| Formula | Symmetry | System | expt. | Functional | Result |
|---|---|---|---|---|---|
| Zn$_{6}$CN$_{2}$Te | Pmn2$_{1}$ | biaxially strained by +3.6% in the (100) plane | - | DFT-PBE | cell parameter a 9.672 angstrom; length of lattice vector b 6.329 angstrom; unit-cell parameter c 6.702 angstrom; crystallographic density D$_{x}$ 4.532 g/cm³; mean nearest-neighbor separation 1.988 angstrom; minimum first-shell distance around Zn 1.919 angstrom |
| wurtzite InAs | P63mc | - | a = 4.274 Å (wurtzite); InAs (cubic, F-43m): density = 5.67 g/cm³ (298 K) | DFT-PBEsol | cell parameter a 4.298 angstrom; unit-cell parameter c 7.061 angstrom; crystallographic density D$_{x}$ 5.579 g/cm³; mean nearest-neighbor separation 2.635 angstrom |
| AgCu2N | P4/mmm | - | - | DFT-PBEsol | cell parameter a 3.726 angstrom; unit-cell parameter c 4.340 angstrom; crystallographic density D$_{x}$ 6.862 g/cm³; mean nearest-neighbor separation 1.940 angstrom |
| Rb$_{2}$Ca$_{2}$AsSb | P4mm | biaxially strained by +1.5% in the (001) plane | - | DFT-PBEsol | cell parameter a 5.292 angstrom; unit-cell parameter c 8.050 angstrom; crystallographic density D$_{x}$ 3.299 g/cm³; mean nearest-neighbor separation 3.200 angstrom; minimum first-shell distance around Ca 2.972 angstrom; maximum first-shell Ca–neighbour separation r$_{max}$ 3.125 angstrom |
| KCu$_{3}$MnS$_{4}$ | P$\bar{4}$3m | - | - | DFT-PBEsol | cell parameter a 5.664 angstrom; crystallographic density D$_{x}$ 3.774 g/cm³; mean nearest-neighbor separation 2.291 angstrom |
| Co2Cu2Si | Ccc2 | - | - | DFT-PBE | cell parameter a 6.650 angstrom; length of lattice vector b 6.983 angstrom; unit-cell parameter c 5.201 angstrom |
| Sn$_{2}$S$_{3}$O$_{12}$ | R$\bar{3}$ | biaxially strained by -1% in the (0001) plane | - | rev-vdW-DF2 | cell parameter a 8.428 angstrom; unit-cell parameter c 23.46 angstrom; crystallographic density D$_{x}$ 3.628 g/cm³; mean nearest-neighbor separation 1.571 angstrom; minimum first-shell distance around S 1.453 angstrom; maximum first-shell S–neighbour separation r$_{max}$ 1.529 angstrom |
| indium | Pm$\bar{3}$m | - | - | DFT-PBE | cell parameter a 3.071 angstrom |
| H$_{2}$CdGeO$_{4}$ | Pm | - | - | DFT-PBEsol | cell parameter a 4.574 angstrom; length of lattice vector b 3.033 angstrom; unit-cell parameter c 5.147 angstrom; crystallographic density D$_{x}$ 5.844 g/cm³; mean nearest-neighbor separation 1.400 angstrom; ∠(a, c) of the conventional cell 92.56 ° |
| In$_{4}$PAsSb$_{2}$ | P3m1 | biaxially strained by -2.25% in the (0001) plane | - | DFT-r2SCAN | cell parameter a 4.333 angstrom; unit-cell parameter c 14.79 angstrom; crystallographic density D$_{x}$ 5.583 g/cm³; mean nearest-neighbor separation 2.660 angstrom; minimum first-shell distance around In 2.557 angstrom; maximum first-shell In–neighbour separation r$_{max}$ 2.834 angstrom |
| InGaN2 | P3m1 | -1.2% biaxial strain in the (0001) plane | - | DFT-PBEsol | cell parameter a 3.314 angstrom; unit-cell parameter c 11.08 angstrom; crystallographic density D$_{x}$ 6.698 g/cm³; mean nearest-neighbor separation 2.002 angstrom; minimum first-shell distance around Ga 1.919 angstrom; maximum first-shell Ga–neighbour separation r$_{max}$ 2.006 angstrom |
| Al$_{3}$B$_{5}$As$_{8}$ | P3m1 | - | - | r²SCAN+D3(BJ) | cell parameter a 3.421 angstrom; unit-cell parameter c 26.37 angstrom; crystallographic density D$_{x}$ 4.561 g/cm³; mean nearest-neighbor separation 2.125 angstrom |
| Zr$_{2}$NbWC$_{4}$ | C2/m | - | - | DFT-r2SCAN | cell parameter a 10.72 angstrom; length of lattice vector b 3.211 angstrom; unit-cell parameter c 5.557 angstrom; crystallographic density D$_{x}$ 8.937 g/cm³; mean nearest-neighbor separation 2.244 angstrom; ∠(a, c) of the conventional cell 99.93 ° |
| TaMoS$_{3}$Se | P3m1 | under uniaxial strain of -1% in the [1$\bar{1}$00] direction | - | rev-vdW-DF2 | cell parameter a 3.254 angstrom; unit-cell parameter c 12.46 angstrom; crystallographic density D$_{x}$ 6.526 g/cm³; mean nearest-neighbor separation 2.457 angstrom; minimum first-shell distance around Ta 2.443 angstrom; maximum first-shell Ta–neighbour separation r$_{max}$ 2.586 angstrom |
| rock-salt tin antimonide | Fm$\bar{3}$m | - | a = 6.13 Å (NaCl type), density = 6.94 g/cm³ (B1) | DFT-PBEsol | cell parameter a 6.093 angstrom; crystallographic density D$_{x}$ 7.062 g/cm³; mean nearest-neighbor separation 3.046 angstrom |
| Sc$_{2}$GeSb$_{2}$Te$_{7}$ | P$\bar{3}$m1 | - | - | rev-vdW-DF2 | cell parameter a 4.206 angstrom; unit-cell parameter c 24.05 angstrom; crystallographic density D$_{x}$ 5.857 g/cm³; mean nearest-neighbor separation 2.962 angstrom |